DFT (PBEsol) run on Hf4InC2Se (space group P-6m2, no. 187) finished: calculated band gap = 0.00 eV
DFT (r2SCAN) run on Co2Ni2Ga3Hg (space group Fmmm, no. 69) finished: density = 10.38 g/cm³, mean distance to the nearest neighbour = 2.553 Å, lattice constant a = 6.052 Å, lattice constant b = 8.226 Å, lattice constant c = 8.291 Å, mean distance from Ga to its 8 nearest neighbours = 2.560 Å
PET-OMAD-S (machine-learned potential) run on Sn3Si7 (space group I-4m2, no. 119) finished: lowest optical phonon at the zone centre (negative if imaginary) = 35.97 cm⁻¹
DFT (PBEsol) run on BaGeF4 (space group Amm2, no. 38) (remark: without LO-TO splitting) finished: highest zone-center phonon frequency = 385 cm⁻¹
DFT (PBEsol) run on In5GaAl2O12 (space group P1, no. 1) finished: formation energy = -2.01 eV per atom
SCAN0 run on SrCdO2 (space group R-3m, no. 166) finished: calculated band gap = 4.17 eV
M06-HF run on CdSiN2 (space group I-42d, no. 122), at p = 6 GPa finished: calculated band gap = 9.69 eV
DFT (r2SCAN) run on PbSi7 (space group Cmm2, no. 35) finished: volume = 23.4 Å³ per atom